## rhombohedral NbBS(0001) surface [R-3m, rhombohedral]
r²SCAN+rVV10 results
surface energy: 0.21 J/m²

## orthorhombic NiPuC2(100) surface [Amm2, orthorhombic]
r²SCAN results
surface energy: 1.56 J/m²

## triclinic ordered Zr0.9375Ti0.0625O2(101) surface [P1, triclinic]
r²SCAN results
surface energy: 1.40 J/m²

## orthorhombic TlF3(112) surface [Immm, orthorhombic]
r²SCAN results
surface energy: 0.34 J/m²